GeTe(11$\bar{2}$0) (R3m)/YF$_3$(010) (Pnma) junction
functional: r²SCAN+rVV10
work of separation: 0.222 J m-2
shortest distance across the interface: 2.89 Å
interface dipole: 0.0971 eV

VTe$_2$ contact to PtTe$_2$ monolayer
functional: r²SCAN+rVV10 with HSE06 band edges
remark: this method failed a lab check: a barrier's change between two contacts, against spectra
Schottky barrier Φ$_n$: 0.678 eV
Schottky barrier Φ$_p$: -0.0273 eV

GaF$_3$(11$\bar{2}$0) (R$\bar{3}$c)/BaGeO$_3$(001) (P2$_1$2$_1$2$_1$) heterointerface
functional: r²SCAN+rVV10 with HSE06 band edges
VBO (GaF$_3$ relative to BaGeO$_3$): -3.10 eV
CBO (GaF$_3$ relative to BaGeO$_3$): -0.840 eV

In0.125Ga0.875As0.125Sb0.875/AlAs0.375Sb0.625 on GaSb(001)
functional: HSE06 + spin-orbit coupling
CBO (AlAs$_{0.375}$Sb$_{0.625}$ relative to In$_{0.125}$Ga$_{0.875}$As$_{0.125}$Sb$_{0.875}$): 0.394 eV
VBO (In$_{0.125}$Ga$_{0.875}$As$_{0.125}$Sb$_{0.875}$ relative to AlAs$_{0.375}$Sb$_{0.625}$): 0.529 eV
calculated energy gap of In$_{0.125}$Ga$_{0.875}$As$_{0.125}$Sb$_{0.875}$: 0.404 eV
calculated energy gap of AlAs$_{0.375}$Sb$_{0.625}$: 1.33 eV

Fm-3m CoSi2(110) on Fm-3m SrO(100)
functional: r²SCAN+rVV10
remark: this method failed a lab check: work of separation
work of separation: 0.703 J m-2

LaZn$_5$(10$\bar{1}$0) (P6/mmm)/Ge(110) (Fd$\bar{3}$m) contact
functional: r²SCAN+rVV10 with HSE06 band edges
remark: this method failed a lab check: a barrier's change between two metals on one substrate
Schottky barrier Φ$_n$: 0.665 eV
Schottky barrier Φ$_p$: 0.00590 eV

Ti$_2$AlN MAX phase
functional: r2SCAN
calculated band gap: 0.00 eV
measured: band gap 0 eV (MAX phase, a metal, no gap)

ZrAl$_3$(001) (I4/mmm)/SrTiO$_3$(100) (Pm$\bar{3}$m) junction
functional: r²SCAN+rVV10
remark: this method failed a lab check: work of separation
work of separation: 2.44 J m-2

SrTiO$_3$(100) (Pm$\bar{3}$m)/SrMnO$_3$(100) (Pm$\bar{3}$m) junction
functional: r²SCAN+rVV10
work of separation: 3.47 J m-2
shortest distance across the interface: 1.89 Å
interface dipole: -3.80 eV

hexagonal HfTa$_3$Ni$_2$ (P6/mmm)
functional: r2SCAN
net magnetization: 0.00 Bohr magnetons per atom

Co2 Dy1 Si2 (#139)
functional: r2SCAN
shear modulus μ: 110 GPa
tensile modulus: 268 GPa

KAlF$_4$(001) (P4/mbm)/CuBS$_2$(101) (I$\bar{4}$2d) junction
functional: r²SCAN+rVV10
work of separation: 0.285 J m-2
shortest distance across the interface: 2.18 Å
interface dipole: -1.65 eV

Cu$_3$Ge(100) (Pmmn)/ZnF$_2$(100) (P4$_2$/mnm) contact
functional: r²SCAN+rVV10 with HSE06 band edges
remark: this method failed a lab check: a barrier's change between two metals on one substrate
Schottky barrier Φ$_n$: 1.62 eV
Schottky barrier Φ$_p$: 4.54 eV

CdS$_{0.375}$Se$_{0.5625}$Te$_{0.0625}$/ZnSeTe (Te content 62.5%) heterojunction, strained to ZnTe (001)
functional: HSE06 + spin-orbit coupling
CBO (ZnSe$_{0.375}$Te$_{0.625}$ relative to CdS$_{0.375}$Se$_{0.5625}$Te$_{0.0625}$): 0.895 eV
VBO (CdS$_{0.375}$Se$_{0.5625}$Te$_{0.0625}$ relative to ZnSe$_{0.375}$Te$_{0.625}$): -0.628 eV
calculated energy gap of CdS$_{0.375}$Se$_{0.5625}$Te$_{0.0625}$: 1.43 eV
calculated energy gap of ZnSe$_{0.375}$Te$_{0.625}$: 1.69 eV

CaO$_2$(001) (I4/mmm)/ZnO(10$\bar{1}$0) (P6$_3$mc) heterointerface
functional: r²SCAN+rVV10 with HSE06 band edges
VBO (CaO$_2$ relative to ZnO): 0.00476 eV
CBO (CaO$_2$ relative to ZnO): 2.59 eV

PrPt$_2$(100) (Fd$\bar{3}$m)/SrHBr(001) (P4/nmm) junction
functional: r²SCAN+rVV10
remark: this method failed a lab check: work of separation
work of separation: 0.519 J m-2